* BiHo<sub>3</sub>K<sub>4</sub>Te<sub>8</sub> (space group R-3m), neutral Bi vacancy (V<sub>Bi</sub>), under bismuth-rich conditions: r2SCAN+rVV10 formation energy 3.66 eV
* brookite (titanium dioxide), neutral O vacancy (V<sub>O</sub>), 8c position, (x, y, z) = (0.18, 0.51, 0.35), oxygen-rich environment: r²SCAN formation energy 5.00 eV